We ran PBEsol on Cs2LiGaH4F2 (space group C2/m) (+2% uniaxial strain along [001]) and found that its strain energy is 1.086 meV per atom and its uniaxial stress (tension positive) is 1.062 GPa.
When Li2Cu2NCl (space group Immm) ((010) biaxial strain, ε = +0.5%) is calculated with PBEsol, the average volume per atom is 16.0 Å³ per atom.